Simulation summary

Compound	System	Theory	Remark	Result
clean Si(100)-p(2×2) (buckled dimers) + 5.1 HF/nm²	recoil ejection of H from the surface, outward normal impulse on an outermost hydrogen atom bound to 1 surface silicon atom, 1.18 nm² simulation cell at 0 K	r²SCAN molecular dynamics	this method missed its lab check on differences between elements' cohesive energies	critical recoil energy 3.61 eV; threshold recoil energy normalized to the frozen-atom removal energy 1.03
Al–ligand bond breaking on Al-terminated Al3Ti(110) (Al(N(CH3)2)(C2H5)* → Al(N(CH3)2)* + C2H5*)	-	harmonic transition-state theory on rev-vdW-DF2	this method missed its lab check on barriers	lg(k_fwd/s⁻¹) at 200 °C 4.0; lg(k_fwd/s⁻¹) at 300 °C 5.7; lg(k_fwd/s⁻¹) at 400 °C 7.0
Au cluster with 6 atoms on Pt(111)	lowest-energy non-flat-lying structure	r²SCAN+rVV10	the program warned about an electronic state	minimum Au–Au distance within the cluster 2.64 Å; closest contact with a surface Pt atom 2.66 Å; net Bader charge of the cluster 0.01 e; μ_spin(cluster), Hirshfeld 0.0 Bohr magnetons; metal–support adhesion energy of the whole cluster, with the free cluster held in its adsorbed shape (positive if bound) 10.08 eV
the reaction cyclo[CCH(O)CH2CH2CCHCHCH]* → cyclo[C(O)CCHCHCHCCH2CH2]* + H* on Rh(211)	-	rev-vdW-DF2	not checked against measurements	energy change of the surface reaction, each species adsorbed on its own -0.23 eV